Computed values

compound & system & theory & remark & result \\
\hline
bare Ir(111) surface & reaction MoCl4* → MoCl3* + Cl* (further dissociation; following MoCl5 → MoCl4* + Cl*; the grafted Mo is bonded to four Ir of the surface), A = 1.02 nm² per surface cell & r2SCAN+rVV10 & - & ZPE correction to the reaction energy -0.01 eV \\
a-Si$_{3}$N$_{4}$ (NH$_{2}$ areal density = 4.3 nm⁻², NH areal density = 4.3 nm⁻²) & etch step (*N)2(*NH)Si(NH2) + HF(g) → (*N)(*NH)SiF(NH2) + *NH (HF breaking the Si-N back bond (to *N), with a neighbouring group of the surface as the proton's relay), initial d(Si-N) = 1.71, 1.71, 1.81, 1.85 Å at the reacting Si, 1.85 Å bond broken, cell area 1.16 nm² & r2SCAN+rVV10 & its edge-sharing tetrahedra may be unusually reactive; one patch of a glass that a learned potential made; one site of one small amorphous model; the surface is metastable, as it has a lower form & change in zero-point energy from the separated reactants to the product 0.13 eV \\
bare GaN(10-10) & reaction TiCl4 → TiCl3* + Cl* (dissociative adsorption), in-plane supercell area of 0.99 nm² & r2SCAN+rVV10 & other bonds change too & zero-point energy correction to ΔE$_{rxn}$ (separated reactants → product) 0.01 eV \\
clean AlN(000-1)-2×2 with Al adatoms & reaction CBr4(g) → CBr3* + Br* (dissociative adsorption; CBr3 goes to the Al adatom and Br to the N rest atom) at an adatom and the nearest rest atom (bare Al and bare N), 1.00 nm² cell & r2SCAN+rVV10 & - & zero-point vibrational energy (ZPVE) correction to the reaction energy of the product relative to the separated reactants 0.01 eV \\
Co(0001) with a terrace Cl coverage of 4.8 nm⁻² & etch step *CoCl + *Cl → CoCl2(g) (the Co is an adatom, and takes Cl from the terrace), surface area of 0.84 nm² per cell & r2SCAN+rVV10 & the open-shell product is less sure & ΔE$_{ZPE}$ for the reaction to the separated products -0.02 eV \\
Ni(111) with a terrace I coverage of 1.2 nm⁻² & etch step *NiI + *I → NiI2(g) (the Ni is an adatom, and takes I from the terrace), surface area of 0.83 nm² per cell & r2SCAN+rVV10 & the open-shell product is less sure & ΔE$_{ZPE}$ for the reaction to the separated products -0.02 eV \\
bare InP(001)(2×4) mixed-dimer surface & reaction Si2H6(g) → SiH3* + SiH3* (dissociative adsorption; SiH3 goes to the P atom and SiH3 to the In atom) at the two atoms of one dimer (bare In and bare P), A = 2.77 nm² per surface cell & r2SCAN+rVV10 & the path's product lies well above the lowest & zero-point vibrational energy (ZPVE) correction to the reaction energy of the product relative to the separated reactants -0.02 eV \\
clean GaAs(110) surface & reaction Ga(CH3)3(g) → Ga(CH3)2* + CH3* (dissociative adsorption; Ga(CH3)2 goes to the As atom and CH3 to the Ga atom) at two top atoms that face each other across a trough (bare Ga and bare As), A = 1.35 nm² per surface cell & r2SCAN+rVV10 & - & zero-point vibrational energy (ZPVE) correction to the reaction energy of the product relative to the separated reactants 0.03 eV \\
α-Al$_{2}$O$_{3}$(0001) bearing 15.3 bridging OH per nm² (hydroxylated) & reaction O-WF5* + H2O → O-WF4(OH)* + HF (co-reactant's ligand exchange; following O-H* + WF6 → O-WF5* + HF; the grafted W is bonded to one O of the surface), in-plane supercell area of 1.37 nm² & r2SCAN+rVV10 & other bonds change too & ΔZPE (separated reactants → separated products) -0.05 eV \\
H-covered Si(110) with one adatom bound to each topmost Si & etch step (*Si)SiF3 + HCl(g) → *SiH + SiClF3(g) (HCl breaking the last Si-Si back bond; once the site has reacted with 2 HF), simulation cell of 1.25 nm² & r2SCAN+rVV10 & may include the relief of strain in an etched pit & ΔZPE of reaction (isolated reactants to isolated products) 0.05 eV \\
hydroxylated wurtzite ZnO (0001) bearing 5.6 bridging OH/nm² & reaction O-ZnCl* + H2O → O-Zn(OH)* + HCl (co-reactant's ligand exchange; following O-H* + ZnCl2 → O-ZnCl* + HCl; the grafted Zn is bonded to one O and one OH of the surface), in-plane supercell area of 1.08 nm² & r2SCAN+rVV10 & other bonds change too; the polar slab has an unscreened field; the reference surface relaxed to a lower form; the surface rearranged as it relaxed & ΔZPE (separated reactants → separated products) -0.04 eV \\
clean AlSb(110) surface & reaction Ga(CH3)3(g) → Ga(CH3)2* + CH3* (dissociative adsorption; Ga(CH3)2 goes to the Sb atom and CH3 to the Al atom) at two bonded surface atoms (bare Al and bare Sb), A = 1.61 nm² per surface cell & r2SCAN+rVV10 & - & zero-point vibrational energy (ZPVE) correction to the reaction energy of the product relative to the separated reactants 0.04 eV \\
a-Si:H with C_H = 10 at.% (simulation cell: H$_{12}$Si$_{108}$) & reaction Si-Si + HBr → Si-Br + H-Si of one molecule with one Si-Si bond, chosen typical bond 2.29 Å, attacked Si 1×H + 3×Si, leaving Si 4×Si at 103°, 113°, 123° to the bond & r2SCAN+rVV10 & a learned potential made the glass; other bonds change too; some cells of the glass have a lower form; the attacked bond doesn't fully break & ZPE-corrected minus uncorrected reaction energy (both measured from the free gas and the empty glass) 0.05 eV \\
Hf$_{2}$Si$_{2}$O$_{5}$N$_{2}$ in non-crystalline form & reaction Hf-O + HCl → Hf-Cl + H-O of one molecule with one Hf-O bond, for one 1.96 Å Hf–O bond selected for low product energy, attacked Hf coordinated by 6 O, leaving O by 2 Hf, Hf–O–Hf angle 147° & r2SCAN+rVV10 & a learned potential made the glass; other bonds change too; the molecule splits at another bond first; the attacked bond doesn't fully break & ZPE-corrected minus uncorrected reaction energy (both measured from the free gas and the empty glass) 0.14 eV \\
InF3(01-12) & ligand transfer F* + Ga(CH3)3 → CH3* + GaF(CH3)2, which hands CH3 to a top In atom (originally bonded to 6 F), 1.17 nm² cell & r2SCAN+rVV10 & - & ΔZPE of reaction (separated reactants → separated products) -0.01 eV \\
Ge(110) surface with its remaining dangling bonds terminated by H & reaction Br* + H* → HBr(g) (recombinative desorption) at two top atoms that face each other across a trough (Ge-Br and Ge-H), A = 1.36 nm² per surface cell & r2SCAN+rVV10 & - & ZPE contribution to the reaction energy, taken to the separated products -0.07 eV \\
amorphous SiOCN with 11% H (modelled as Si40O40N18C10H14) & reaction Si-O + HCl → Si-Cl + H-O of one molecule with one Si-O bond, at one 1.62 Å bond picked for a low transition state, with the attacked Si bonded to 3 O and 1 N, and the leaving O to 2 Si at an angle of 111° to the bond & r2SCAN+rVV10 & the glass is a bond-switching model; the attacked bond doesn't fully break & ZPE-corrected minus uncorrected reaction energy (both measured from the free gas and the empty glass) 0.16 eV \\
hydroxylated TiO$_{2}$ (anatase) (001), 4.7 terminal OH/nm^2 & reaction O-H* + Sn(NMe2)4 → O-Sn(NMe2)3* + HNMe2 (first ligand exchange), A = 1.28 nm² per surface cell & r2SCAN+rVV10 & other bonds change too & ΔZPE of reaction (separated reactants → separated products) 0.04 eV \\
Al$_{2}$SiO$_{5}$ in non-crystalline form & reaction Al-O + H2 → Al-H + H-O of one molecule with one Al-O bond, attack on Al bonded to 4 O, cleaving one typical 1.74 Å bond to O that links 3 Al, at 100° and 129° to that bond & r2SCAN+rVV10 & a learned potential made the glass; other bonds change too; the attacked bond doesn't fully break & ZPE-corrected minus uncorrected reaction energy (both measured from the free gas and the empty glass) 0.26 eV \\
La$_{2}$Si$_{2}$O$_{7}$ in non-crystalline form & reaction La-O + HBr → La-Br + H-O of one molecule with one La-O bond, at one 2.4 Å bond chosen for a low-lying TS, where the attacked La has 9 O neighbors and the leaving O has 1 Si and 2 La, at 103° and 134° to the bond & r2SCAN+rVV10 & a learned potential made the glass; other bonds change too; the molecule falls apart with no barrier; the attacked bond doesn't fully break & ZPE-corrected minus uncorrected reaction energy (both measured from the free gas and the empty glass) 0.16 eV \\
otherwise clean InAs(111)B-2×2 & reaction C2H5* → H* + C2H4(g) (β-hydride elimination; the group's β H atom goes to a surface As atom that is bonded to its site) at two atoms of one trimer (As-C2H5 and bare As), A = 1.92 nm² per surface cell & r2SCAN+rVV10 & other bonds change too; the surface rearranged as it relaxed & ZPE contribution to the reaction energy, taken to the separated products -0.18 eV \\
bixbyite-type In$_{2}$O$_{3}$(111), hydroxylated, with a bridging OH density of 3.4 nm⁻² & reaction O-H* + ZrCl4 → O-ZrCl3* + HCl (first ligand exchange), in-plane supercell area of 1.78 nm² & r2SCAN+rVV10 & - & ΔZPE (separated reactants → separated products) -0.10 eV \\
bare Pt(111) surface & reaction SiH2Cl2 → SiH2Cl* + Cl* (dissociative adsorption), A = 1.07 nm² per surface cell & r2SCAN+rVV10 & its electronic state is in doubt & zero-point vibrational energy (ZPVE) correction to the reaction energy of the product relative to the separated reactants -0.01 eV \\
bare W(110) & reaction ZnEt* → Zn* + Et* (further dissociation; following ZnEt2 → ZnEt* + Et*; the grafted Zn is bonded to three W of the surface), 1.13 nm² cell & r2SCAN+rVV10 & - & ZPE correction to the reaction energy -0.04 eV \\
otherwise clean AlAs(001)-c(4×4)β & reaction C(CH3)3* → H* + CH2C(CH3)2(g) (β-hydride elimination; the group's β H atom goes to a surface As atom that is two bonds from its site) at the two atoms of one dimer (As-C(CH3)3 and bare As), dimer in the middle position of its block, in-plane cell area 1.28 nm² & r2SCAN+rVV10 & - & ZPE contribution to the reaction energy, taken to the separated products -0.17 eV \\
bare TaC(100) surface & etch step CCl4(g) → CCl3 (on 2 Ta) + Cl (on 1 Ta), where the CCl3 is held only through its Cl, with no bond from its C to the surface (CCl4 breaking its C-Cl bond), surface area of 1.29 nm² per cell & r2SCAN+rVV10 & a far lower form of the product probably exists & zero-point vibrational energy correction to the reaction energy, separated reactants to product -0.04 eV \\
OH-terminated β-Ga$_{2}$O$_{3}$(010) with 5.8 terminal OH/nm² plus 5.8 bridging OH/nm² & reaction O-H* + Ta(NMe2)5 → O-Ta(NMe2)4* + HNMe2 (first ligand exchange), A = 1.37 nm² per surface cell & r2SCAN+rVV10 & other bonds change too & ΔZPE of reaction (separated reactants → separated products) 0.02 eV \\
amorphous Ta2O5 & reaction Ta-O + HCl → Ta-Cl + H-O of one molecule with one Ta-O bond, at one 1.87 Å bond picked as typical, with the attacked Ta bonded to 6 O, and the leaving O to 2 Ta at an angle of 135° to the bond & r2SCAN+rVV10 & a learned potential made the glass; other bonds change too; the molecule splits at another bond first; the attacked bond doesn't fully break & ZPE-corrected minus uncorrected reaction energy (both measured from the free gas and the empty glass) 0.16 eV \\
Ge(001)-(2×1)-H surface & reaction GeH4(g) + H* → GeH3* + H2(g) (exchange with a surface group; the molecule's Ge atom gives one of its own H atoms to the leaving group, and takes the surface's) at a surface Sn atom next to Ge, A = 2.56 nm² per surface cell & r2SCAN+rVV10 & the path's product lies well above the lowest & ΔZPE of reaction (separated reactants → separated products) -0.15 eV \\
(100)-oriented Si$_{0.5}$Ge$_{0.5}$ with a 2×1 surface whose dimer atoms each carry one H & etch step (*Ge)GeH3 + *Ge-H → *Ge + *Ge + GeH4(g) (GeH4 leaving, with a neighbour's H; once the site has reacted with 2 H2), simulation cell of 1.22 nm² & r2SCAN+rVV10 & may include the relief of strain in an etched pit; one random arrangement of the alloy & ΔZPE (separated products minus reactants) -0.06 eV \\
Ti(0001) with 3.4 Cl per nm² on its terrace & etch step *TiCl3 + *Cl → TiCl4(g) (the Ti is an adatom, and takes Cl from the terrace), 1.19 nm² cell & r2SCAN+rVV10 & r2SCAN+rVV10's magnetism here may be an artefact & ΔE$_{ZPE}$ for the reaction to the separated products 0.01 eV \\
GeO$_{2}$(110) (rutile, P4_2/mnm, clean surface) & etch step *GeBr2 + HBr(g) → *GeBr2-Br + H (on 1 O) (HBr splitting its H-Br bond; once the site has reacted with 2 HBr), simulation cell of 1.07 nm² & r2SCAN+rVV10 & other bonds change too; sensitive to the slab's thickness; the product isn't quite the equation's & change in zero-point energy from the separated reactants to the product 0.14 eV \\